DFT results

At the DFT-LDA level, Cd4SSe3 (Pmmm) (on the lattice of Sn4SSe3) shows a D(E) averaged from about 0.2 eV below to about 0.2 eV above E$_F$ of 0.394 states/eV per atom.

According to DFT-LDA, NiSn (P63/mmc) (+0.75% uniaxial strain along [0001]) has a D(E) averaged from about 0.2 eV below to about 0.2 eV above E$_F$ of 0.505 states/eV per atom, a mean carrier speed at the Fermi energy of 7.167 10⁵ m/s, an energy difference ΔE with respect to the unstrained lattice of 0.358 meV/atom and a σ (uniaxial, tension positive) of 1.056 GPa.

At the LDA (VWN) level, Zr$_3$TiP$_2$Se$_4$ (Pm, monoclinic) (remark: doubtful) shows a D(E) averaged from about 0.2 eV below to about 0.2 eV above E$_F$ of 0.432 states/eV per atom.

At the r²SCAN+SOC level, Lu$_4$SnC$_2$Sb (P$\bar{6}$m2, hexagonal) (in the unit cell of Sc$_4$SnC$_2$Sb) shows a D(E) averaged from about 0.2 eV below to about 0.2 eV above E$_F$ of 0.289 states/eV per atom.

At the r2SCAN meta-GGA level, Mg$_2$AsH (R$\bar{3}$m, rhombohedral) shows a D(E) averaged from about 0.2 eV below to about 0.2 eV above E$_F$ of 0.052 states/eV per atom.

According to OFR2, MgScCu$_2$ (Fm$\bar{3}$m, cubic) (under biaxial strain of -2% in the (111) plane) has a D(E) averaged from about 0.2 eV below to about 0.2 eV above E$_F$ of 0.643 states/eV per atom, a mean carrier speed at the Fermi energy of 5.121 10⁵ m/s, an energy difference ΔE with respect to the unstrained lattice of 8.746 meV/atom and a mean biaxial stress (tension positive) of -4.061 GPa.

According to r²SCAN+rVV10, W2TiSiC4 (P3m1) (+2% biaxial strain in the (0001) plane) has a D(E) averaged from about 0.2 eV below to about 0.2 eV above E$_F$ of 0.479 states/eV per atom.

According to GGA-PBEsol, MgSiN2 (R-3m) (on the lattice of MgCN2) has a D(E) averaged from about 0.2 eV below to about 0.2 eV above E$_F$ of 0.078 states/eV per atom.

At the r2SCAN meta-GGA level, Ba2Sb (I4/mmm) (remark: doubtful) shows a D(E) averaged from about 0.2 eV below to about 0.2 eV above E$_F$ of 0.464 states/eV per atom.

In the lab, unstrained Fe (γ (fcc), Fm-3m) shows an ordered moment of 0.7 μB (for Fe, approximate, metastable γ-Fe at low temperature). According to optB86b-vdW, A15 Fe (Pm-3n) (+2.4% biaxial strain in the (001) plane, other dimensions held) has a D(E) averaged from about 0.2 eV below to about 0.2 eV above E$_F$ of 1.147 states/eV per atom, a spin polarization P close to the Fermi level of -28.13 % and a maximum local spin moment of 2.477 μ_B.

At the GGA-PBEsol level, VRuCoSi$_3$ (R3m, rhombohedral) (P = 6 GPa) shows a D(E) averaged from about 0.2 eV below to about 0.2 eV above E$_F$ of 0.703 states/eV per atom.

At the r²SCAN+rVV10 level, SrRhSi (P4/nmm, tetragonal) shows a D(E) averaged from about 0.2 eV below to about 0.2 eV above E$_F$ of 0.451 states/eV per atom.

At the TM level, Ta$_2$WNb (F$\bar{4}$3m, cubic) shows a D(E) averaged from about 0.2 eV below to about 0.2 eV above E$_F$ of 1.049 states/eV per atom and a mean carrier speed at the Fermi energy of 6.106 10⁵ m/s.

According to SCAN+rVV10, WMo2Pt (P42/mmc) has a D(E) averaged from about 0.2 eV below to about 0.2 eV above E$_F$ of 0.933 states/eV per atom.

According to SG4, V$_5$Ru (Cmmm, orthorhombic) (under biaxial strain of -0.75% in the (100) plane) has a D(E) averaged from about 0.2 eV below to about 0.2 eV above E$_F$ of 0.947 states/eV per atom, an energy difference ΔE with respect to the unstrained lattice of 1.417 meV/atom and a mean biaxial stress (tension positive) of -2.310 GPa.

According to GGA-PBEsol, CaCuIn$_2$ (Cmcm, orthorhombic) has a D(E) averaged from about 0.2 eV below to about 0.2 eV above E$_F$ of 0.305 states/eV per atom.

At the vdW-DF3-opt2 level, CaRhCu4 (F-43m) shows a D(E) averaged from about 0.2 eV below to about 0.2 eV above E$_F$ of 0.403 states/eV per atom.

According to HISS, LaGe (Pnma, orthorhombic) has a D(E) averaged from about 0.2 eV below to about 0.2 eV above E$_F$ of 0.616 states/eV per atom.

According to HSE06 hybrid DFT, Zr$_5$Co (P4/mmm, tetragonal) (in the unit cell of Ti$_5$Co) has a D(E) averaged from about 0.2 eV below to about 0.2 eV above E$_F$ of 0.626 states/eV per atom.

According to HSE06 hybrid DFT, YAg3P (P4mm) (on the lattice of YPt3P) has a D(E) averaged from about 0.2 eV below to about 0.2 eV above E$_F$ of 0.277 states/eV per atom.

According to BLYP, Sc$_3$Ni$_2$Zn (P4/mmm, tetragonal) has a D(E) averaged from about 0.2 eV below to about 0.2 eV above E$_F$ of 0.715 states/eV per atom.

According to HSE03, TiMoCN (I$\bar{4}$m2, tetragonal) has a D(E) averaged from about 0.2 eV below to about 0.2 eV above E$_F$ of 0.486 states/eV per atom.

At the r2SCAN meta-GGA level, Au$_2$ZnSiO$_4$ (I$\bar{4}$, tetragonal) shows a D(E) averaged from about 0.2 eV below to about 0.2 eV above E$_F$ of 0.392 states/eV per atom.

According to GGA-PBEsol, Sn$_2$Si$_7$C (R3m, rhombohedral) (under biaxial strain of -1.5% in the (0001) plane) has a D(E) averaged from about 0.2 eV below to about 0.2 eV above E$_F$ of 0.121 states/eV per atom, an energy difference ΔE with respect to the unstrained lattice of 4.690 meV/atom and a mean biaxial stress (tension positive) of -2.617 GPa.